{"formula": "gaseous pyrazine", "xc": "ωB97X-D3(BJ)", "partial charge per CH group (Hirshfeld) [e]": 0.09, "Hirshfeld (stockholder) charge of each N atom [e]": -0.17}